Simulation summary

monoclinic MgAl₁₀O₁₆ in P2/m by r2SCAN -> volume per atom 9.2 Å3/atom
Sc4SiS3 in I4/mmm by r2SCAN -> net magnetic moment μ 0.00 μ_B/atom
Pd2Au3 in Cmcm, (510) surface by r2SCAN -> surface energy per unit area 1.24 J/m²
HfGeO4 in I41/a by r2SCAN, Reuss's bound at 300 K -> bulk modulus (Reuss bound) at 300 K calculated with r²SCAN 227.1 GPa [measured: bulk modulus = 242 GPa]
cubic perovskite BaMoO₃ in Pm3̄m, double counting: following, bands: r2scan, kelvin: 600 by r2SCAN+DMFT at 600 K -> relative DMFT spectral weight of the magnetic ions at the poorer gap edge (taken as 0 for no gap or a gap set by a wide band) 0.00 %
triclinic Cu₅FeO₈ in P1̄ by r2SCAN+U -> bulk elastic modulus 108 GPa
triclinic Cu₂ZnSiSe₃S in P1 by r2SCAN -> volume per atom 20.3 Å3/atom
orthorhombic Co₃Ga₂Ge in Cmmm by PBEsol+DMFT at 600 K with a fixed double counting, paramagnetic -> paramagnetic DMFT band gap 0.0 eV, m*/m_band (DMFT) 1.64, γ per formula unit (DMFT) 34.0 mJ/(mol K²), max. local √⟨m_z²⟩ (DMFT) 1.38 Bohr magnetons, largest long-time local moment (z component, paramagnetic DMFT) 0.32 Bohr magnetons